Crystal, Space group, System, Method, Remark, Result
Sc2Pd4ZnIn, R-3m, -, WC, -, DOS near EF (about ±0.4 eV) 0.541 states/eV per atom
Hf2ZrRhAu2Al3, Amm2, "neutral H in an interstitial position (H_i), 36-atom cell", PBEsol, -, DOS near EF (about ±0.4 eV) 0.504 states/eV per atom
La6YSe8, I4/mmm, "neutral Y-on-La antisite defect (Y_La), 30-atom cell", vdW-DF, -, DOS near EF (about ±0.4 eV) 0.548 states/eV per atom
Nb12AlSi5C6, P-62m, -, r²SCAN, "doubtful: the average over energy may be far from the value at the Fermi level itself, and can even change the other way", DOS near EF (about ±0.4 eV) 0.361 states/eV per atom
Al2C, P63/mmc, "neutral Al-on-C antisite, 54-atom cell", HSE06, -, DOS near EF (about ±0.4 eV) 0.126 states/eV per atom
Mg3LaAl8, P3, "neutral Mg-on-Al antisite defect (Mg_Al) (site 2 of 4), 36-atom cell", OFR2, -, DOS near EF (about ±0.4 eV) 0.436 states/eV per atom
ScTe, P63/mmc, -, r2SCAN+SOC, -, DOS near EF (about ±0.4 eV) 0.655 states/eV per atom
Zr2AuAl2, C2/m, -, HSE06, -, DOS near EF (about ±0.4 eV) 0.427 states/eV per atom
alpha-Sn, Fd-3m, "Fe substituting for Sn, 3.12% Fe", BLYP, -, DOS near EF (about ±0.4 eV) 0.343 states/eV per atom; largest on-site spin moment 3.052 μ_B
Ti2WIn, P4/mmm, "neutral Ti-site vacancy (V_Ti), 32-atom cell", HSE06, -, DOS near EF (about ±0.4 eV) 0.463 states/eV per atom
VNi6Si, P4/mmm, "Pt substituting for Ni (Pt_Ni) (next to 8 Ni and 4 Si), 16.7% Pt", r2SCAN+rVV10, "doubtful: the average over energy may be far from the value at the Fermi level itself, and can even change the other way", DOS near EF (about ±0.4 eV) 0.820 states/eV per atom
β-Cr2N, -, "In substituting for Cr (In_Cr), 1 in 18", vdW-DF-cx, -, DOS near EF (about ±0.4 eV) 1.024 states/eV per atom
Ni2AuSe3, P-3m1, "Ag substituting for Au (Ag_Au), 1 in 6", r²SCAN, -, DOS near EF (about ±0.4 eV) 0.330 states/eV per atom
NbSe4, C2/c, "Ta substituting for Nb (Ta_Nb), 1 in 6", HSE06, "doubtful: the cells may differ in a second way, such as a distortion that only some of them made, so their differences needn't come from the stated change", DOS near EF (about ±0.4 eV) 0.131 states/eV per atom
Y2VIr3, R-3m, "neutral Y-on-Ir antisite defect (Y_Ir), 24-atom cell", HSE06, -, DOS near EF (about ±0.4 eV) 0.453 states/eV per atom
cubic BaFeO3, Pm-3m, "V substituting for Fe, 1 in 7", HSE06, -, DOS near EF (about ±0.4 eV) 0.080 states/eV per atom; spin polarisation of the electronic states near the Fermi level 97.63 %; total spin magnetic moment of the cell 25 μ_B; largest on-site spin moment 3.778 μ_B
HfTa3C2, P6_3/mmc, "neutral O in an interstitial position (O_i), 48-atom cell", r²SCAN, -, DOS near EF (about ±0.4 eV) 0.502 states/eV per atom
Cu4Zn3, I4/mmm, "neutral Cu-site vacancy (V_Cu) (next to 8 Cu and 6 Zn), 35-atom cell", r²SCAN, -, DOS near EF (about ±0.4 eV) 0.271 states/eV per atom
Au7Cu2, P-62m, "Li substituting for Au (Li_Au) (12-fold site), 1 in 21", BEEF-vdW, doubtful, DOS near EF (about ±0.4 eV) 0.302 states/eV per atom
PtAl8, I4/mmm, "Ni substituting for Pt, 1 in 8", PBEsol, -, DOS near EF (about ±0.4 eV) 0.392 states/eV per atom
ScCoTiSi2, C2/m, "neutral Si-site vacancy (V_Si) (3-fold site), 30-atom cell", PBEsol, -, DOS near EF (about ±0.4 eV) 0.733 states/eV per atom
1T-SiTe2, P-3m1, "Pd substituting for Si, 1 in 9", r²SCAN, -, DOS near EF (about ±0.4 eV) 0.317 states/eV per atom
Hf3Zr3GaSb2, P-62m, -, LDA (VWN), -, DOS near EF (about ±0.4 eV) 0.430 states/eV per atom
IrCu2, P-3m1, "Pd substituting for Cu (Pd_Cu), 1 in 18", r²SCAN, -, DOS near EF (about ±0.4 eV) 0.682 states/eV per atom
Zr5TiC6, P-1, "F substituting for C (F_C) (next to 6 Zr), 1 in 18", HSE06, -, DOS near EF (about ±0.4 eV) 0.137 states/eV per atom
Sc3In2Al, P4/mmm, "Ge substituting for In, 1 in 8", rev-vdW-DF2, -, DOS near EF (about ±0.4 eV) 0.851 states/eV per atom
ordered Zr0.5Ti0.5Zn2, F-43m, "neutral Ti-on-Zr antisite defect (Ti_Zr), 24-atom cell", AM05, -, DOS near EF (about ±0.4 eV) 0.817 states/eV per atom; spin polarisation of the electronic states near the Fermi level -13.08 %; total spin magnetic moment of the cell 7.378 μ_B; largest on-site spin moment 1.115 μ_B
Pt3B, P222_1, "neutral H in an interstitial position (H_i), 32-atom cell", r2SCAN+SOC, -, DOS near EF (about ±0.4 eV) 0.427 states/eV per atom
Zr2PdGa, P4/mmm, "Al substituting for Ga (Al_Ga), 25% Al", HSE06, -, DOS near EF (about ±0.4 eV) 0.614 states/eV per atom
Cu3P, P6_3cm, -, LDA, -, DOS near EF (about ±0.4 eV) 0.145 states/eV per atom
CuIn2, I4_1/acd, "neutral Cu-on-In antisite defect (Cu_In) (10-fold site), 24-atom cell", HSE06, -, DOS near EF (about ±0.4 eV) 0.268 states/eV per atom
Mn3FeSi4, R3, -, r²SCAN, -, DOS near EF (about ±0.4 eV) 0.415 states/eV per atom; spin polarisation of the electronic states near the Fermi level -43.95 %; largest on-site spin moment 2.177 μ_B